First-principles data

RhBO₃ (P6̄2c) / r2SCAN / net magnetic moment μ 0.00 μB per atom
Sc₂As (P4/nmm) / r2SCAN (remark: the magnetic order is undecided) / net magnetic moment μ 0.11 μB per atom